Simulation summary

Task: estimate the r2SCAN with HSE06 band edges result for the platinum silicide/indium arsenide (001) contact (remark: this method failed a lab check: a barrier's change between two contacts on one III–V crystal; this method failed a lab check: a barrier's change between two nitrides or other such compounds on Si or Ge).
Answer: Schottky barrier Φ_n -0.379 eV and Schottky barrier Φ_p 0.629 eV

Task: estimate the r2SCAN meta-GGA result for CsCu2Sc3Se6 (C2/m, No. 12).
Answer: compression modulus 47 GPa

Task: estimate the r2SCAN+rVV10 with HSE06 band edges result for the I-42m copper cadmium tin sulfide (001)/F-43m zinc sulfide (100) heterojunction.
Answer: band offset VBM(Cu2CdSnS4) − VBM(ZnS) 0.0807 eV and band offset CBM(Cu2CdSnS4) − CBM(ZnS) -2.25 eV

Q: What does r2SCAN+rVV10 give for Fm-3m niobium nitride (100) on a Fm-3m magnesium oxide (100) substrate, fit 2?
A: The shortest interatomic distance across the interface is 2.13 Å and the interface dipole potential step ΔV is 1.50 eV.